DFT results

Compound, Symmetry, Functional, Enthalpy of mixing ΔH_mix from the I-42m end members Hg₃ZnSe₄ and Mg₃ZnSe₄ [meV per atom]
tetragonal magnesium mercury zinc selenide (MgHg₂ZnSe₄), I-42m, DFT-LDA, 6.262